* a-InGaZnO4, O atom (neighbours Ga at 1.88 Å (which has 5 O), Zn at 2.10 Å (5 O), In at 2.14 Å (5 O), In at 2.35 Å (5 O); 2.62 Å from the defect) at an O vacancy (charge 0; the missing O was bonded to 3 In and 1 Zn; nearest metals Zn at 1.6 Å, In at 2.0 Å, In at 2.3 Å, In at 2.5 Å and Zn at 3.0 Å): r2SCAN with a full core hole (remark: such values missed their lab check; a learned potential made the glass) O K-edge onset energy relative to that of the same atom in the defect-free cell -0.70 eV, O K-edge absorption centroid shift relative to the same atom without the defect 0.06 eV